Calculated properties

| compound | space group | system | method | E_vac − E_F [eV] |
|---|---|---|---|---|
| Ti4BN2 | Cmcm | (1 3 0) slab | r2SCAN | 3.78 |